DFT results

According to revPBE, TaVC2 (P-6, no. 174) has an average DOS within approximately ±0.4 eV of the Fermi level of 0.521 states/eV per atom.